At the rev-vdW-DF2 level, an atom of nitrogen bound to the silicon-terminated (111) face of CoSi2 already covered with 5.4 SiCl units per square nanometer (1.12 nm² of surface per periodic cell) shows a net atoms-in-molecules (AIM) charge of the adsorbate of -1.85 e, an adsorption-induced work function change of 0.07 eV and a highest-frequency harmonic mode of the adsorbate of 646 cm-1.